Computed values

At the rev-vdW-DF2 level, Rh(CH$_2$CHCH$_2$)(CO)$_2$ adsorbed on O-precovered Rh(211) with 7.5 O atoms per nm² (cell cross-section 1.07 nm^2) (remark: the layer rearranges into a higher form than its reference, and a lower one may exist) shows a net atoms-in-molecules (AIM) charge of the adsorbate of -0.06 e, a Δφ on adsorption of -0.23 eV and a wavenumber of the stiffest harmonic adsorbate mode of 3136 cm^-1.

At the rev-vdW-DF2 level, Ru(acac)3 adsorbed on Ru(0001) precovered with 5.7 NH per nm² (1.59 nm² cell, acac: acetylacetonate) shows a net atoms-in-molecules (AIM) charge of the adsorbate of -1.30 e and a Δφ on adsorption of -0.33 eV.

At the rev-vdW-DF2 level, MoHCp(CO)3 adsorbed on Mo(110) precovered with 1.7 (Cp) per nm² (1.75 nm² cell) (remark: an adsorbed state may be short-lived; it may split as it lands) shows a net atoms-in-molecules (AIM) charge of the adsorbate of -2.99 e, a Δφ on adsorption of -0.12 eV and a wavenumber of the stiffest harmonic adsorbate mode of 3157 cm^-1.

At the rev-vdW-DF2 level, Co(iPr-dad)2 adsorbed on Co/Si-terminated CoSi(100) precovered with 15.4 Si per nm² (1.56 nm² cell, iPr-dad: 1,4-diisopropyl-1,4-diazabutadiene) (remark: the surface itself rearranges; an adsorbed state may be short-lived; the layer is metastable) shows a net atoms-in-molecules (AIM) charge of the adsorbate of 0.13 e, a Δφ on adsorption of -0.90 eV and a wavenumber of the stiffest harmonic adsorbate mode of 3099 cm^-1.